DFT results

r²SCAN predicts that Ca<sub>2</sub>Ag in No. 189 has an unscreened Drude ħω_p of 3.58 eV, a minimum principal-axis bare plasma energy ħω_p,min of 3.27 eV, a lowest volume plasmon energy E<sub>p</sub> of 3.57 eV, an above-plasmon transparency window width of 0.00 eV, a quasi-static Q<sub>LSPR</sub> (−ε<sub>1</sub>/ε<sub>2</sub>) at 633 nm of 1.5 and a percentage of solar radiation absorbed by an opaque slab of 27 %.